With r2SCAN, we obtain for monoclinic Na$_4$CuAuP$_2$ (C2/m) a hole mass (at 2° from the normal to the ab plane) of 0.16 m_e, a hole mass (at 2° from a) of 1.4 m_e and a hole mass (along b) of 5.3 m_e. Calculations on RbCoFeF6 (P-1) with r²SCAN+U yield an electron density of states mass of 31 m_e, an effective density of conduction states at 300 K of 4.4e+21 per cm³, a distance to the next conduction band of its spin of 0.03 eV, a distance to the conduction bottom of the other spin of 0.00 eV, a hole mass of 8.8 m_e and a hole density of states mass of 9.2 m_e. With r²SCAN + SOC, we obtain for monoclinic Sr$_2$BiScO$_6$ (P2$_1$/c) a r2SCAN gap with the coupling of 2.69 eV. With r2SCAN, we obtain for orthorhombic CoIn$_3$ (Pnma) a net moment of 0.00 μB per atom. Calculations on triclinic Sb$_2$O(SO$_4$)(TeO$_3$) (P$\bar{1}$) with r2SCAN yield an electron density of states mass of 3.4 m_e, an effective density of conduction states at 300 K of 1.5e+20 per cm³, a distance to the next conduction band of 0.09 eV, a hole mass of 2.1 m_e, a hole density of states mass of 2.0 m_e and an effective density of valence states at 300 K of 7e+19 per cm³. With r²SCAN+rVV10, we obtain for trigonal ordered Rb$_{0.5}$K$_{0.5}$SnBi (P3m1) a distance to the next valence band of 0.53 eV. With r²SCAN+rVV10, we obtain for triclinic NbS$_2$I$_2$ (P$\bar{1}$) a volume of 28.8 Å³ per atom. Calculations on rhombohedral AgRuO$_3$ (R$\bar{3}$c) with r2SCAN (remark: elastically unstable) yield a density of 6.71 g/cm³. Calculations on trigonal Ba$_3$SnTa$_2$O$_9$ (P$\bar{3}$m1) with r²SCAN shifted to the HSE06 gap yield a calculated onset above band gap of 0.33 eV, an onset of direct absorption at 10 per μm of 3.20 eV, a direct absorption at 589 nm of 0.00 per μm and an efficiency of an ideal solar cell 0.5 μm thick by direct absorption of 6.6 %. Calculations on rhombohedral Ni$_3$InSnS$_2$ (R$\bar{3}$m) with r2SCAN yield a site moments (Ni) of 0.07 μB. Calculations on triclinic C$_{12}$H$_{14}$MnN$_4$O$_{14}$ (P$\bar{1}$) with r²SCAN+U+rVV10 yield an electron mass (at 19° from the normal to the ac plane) of 1.1 m_e, an electron mass (at 13° from [10−1]) of 3.9 m_e and an electron mass (at 19° from [1−11]) of 12 m_e. With r²SCAN+rVV10, we obtain for triclinic TaH$_6$C$_2$O$_2$Br$_3$ (P$\bar{1}$) a mean Bader charge (Ta) of 2.66 e, a mean Bader charge (H) of 0.07 e, a mean Bader charge (C) of 0.41 e, a mean Bader charge (O) of -1.16 e and a mean Bader charge (Br) of -0.53 e. With r2SCAN, we obtain for orthorhombic YHfPt$_4$Si$_2$ (Amm2) an energy of formation of -1.16 eV per atom. Calculations on cubic ordered CsSr$_{0.5}$Ca$_{0.5}$I$_3$ (Fm$\bar{3}$m) with r²SCAN+rVV10 shifted to the HSE06 gap yield a refractive index at long wavelengths of 1.82, an electronic permittivity of 3.33, a refractive index at 589 nm of 1.87, a Abbe number of 23, an onset of direct absorption at 1 per μm of 5.01 eV and a calculated onset above band gap of 0.28 eV. With r2SCAN, we obtain for Lu2Co3Ga9 (Cmcm) an electrons per atom (filled shells, Lu 5d) of 2.5, a band centre from the Fermi level (filled shells, Lu 5d) of -2.98 eV, an electrons per atom (filled shells, Lu 4f) of 14, a band centre from the Fermi level (filled shells, Lu 4f) of -4.93 eV, an electrons per atom (filled shells, Co 3d) of 8.0 and a band centre from the Fermi level (filled shells, Co 3d) of -1.50 eV. With r²SCAN+rVV10, we obtain for orthorhombic GePSe (Pnna) a hole density of states mass of 1.4 m_e, an effective density of valence states at 300 K of 4e+19 per cm³ and a distance to the next valence band of 0.00 eV. With r2SCAN, we obtain for tetragonal NiPt$_5$P (P4/mmm) a net moment of 0.00 μB per atom. Calculations on tetragonal ordered BaZr$_{0.125}$Ti$_{0.875}$O$_3$ (I4mm) with r2SCAN yield an electron density of states mass of 1.7 m_e, an effective density of conduction states at 300 K of 5.3e+19 per cm³, a distance to the next conduction band of 0.29 eV, a hole mass of 1.7 m_e, a hole density of states mass of 3.4 m_e and an effective density of valence states at 300 K of 1.6e+20 per cm³. Calculations on trigonal Rb$_2$CuRhBr$_6$ (P$\bar{3}$m1) with r²SCAN+rVV10 yield an energy of formation of -1.09 eV per atom. With r²SCAN+rVV10, we obtain for trigonal SrSmInBr$_6$ (P$\bar{3}$1c) an electron mass (in the ab plane) of 1.6 m_e and an electron mass (along c) of 1.1 m_e. Calculations on orthorhombic CdH$_2$SBr$_2$ (Cmc2$_1$) with r²SCAN+rVV10 yield a quadrupole coupling size (Br) of 138 MHz and a highest NQR line (Br) of 69.7 MHz. With r2SCAN, we obtain for orthorhombic Pd$_2$Cu$_5$Zn (Pbam) a reflectance (450 nm) of 57 %, a reflectance (550 nm) of 65 %, a reflectance (633 nm) of 71 % and a reflectance (650 nm) of 71 %. Calculations on triclinic V$_2$Ni$_8$Pd (P$\bar{1}$) with r2SCAN yield a nearest neighbours (V–Ni) of 2.40 Å and a nearest neighbours (Ni–Pd) of 2.50 Å. With r²SCAN+rVV10, we obtain for monoclinic Rb$_3$HoSc$_2$Te$_6$ (C2/m) an energy of formation of -1.53 eV per atom. With r²SCAN+U, we obtain for YCu3O4 (Pm-3n) a unscreened plasma energy of free electrons of 2.03 eV, a lowest plasmon of 1.32 eV, a width of clear window above plasmon of 1.22 eV, a sunlight absorbed by an opaque piece of 74 %, a daylight through a 10 nm film of 92 % and a mean interband ε2 from 800 to 2500 nm of 3.3. With r2SCAN, we obtain for Ca2Pt4ZnGe3 (P-4m2) a states at the Fermi level of 0.50 per eV per atom. Calculations on orthorhombic Rb$_2$PtPo$_2$ (Immm) with r²SCAN+rVV10 yield a nearest neighbours (Pt–Po) of 2.74 Å and a nearest neighbours (Rb–Po) of 3.66 Å. Calculations on tetragonal CrNi$_{14}$As (P4/mmm) with r2SCAN yield an energy of formation of 0.00 eV per atom. Calculations on tetragonal GaTiSbO$_6$ (P4$_2$nm) with r2SCAN yield a gap slope with pressure of 9.0 meV/GPa, a calculated gap slope with log volume of -1.96 eV, a calculated least direct gap slope with log volume of -1.96 eV and a hydrostatic bulk modulus of 218 GPa. Calculations on orthorhombic Zr$_2$Ag$_3$In$_3$ (Pmmm) with r2SCAN yield a mean Bader basin volume (Zr) of 16.3 Å³, a mean Bader basin volume (Ag) of 21.0 Å³ and a mean Bader basin volume (In) of 22.5 Å³. Calculations on AsPoBr (P3m1) with HSE06 yield a calculated band gap of 0.50 eV. With r2SCAN, we obtain for rhombohedral Ni$_2$AuSn$_4$ (R$\bar{3}$m) a volume of 19.7 Å³ per atom.